Calculated properties

We ran PBE+D3(BJ) on ordered Hf₀.₅Zr₀.₅F₄ (P2) and found that its mean distance from the F site to its first shell of neighbours is 2.127 Å.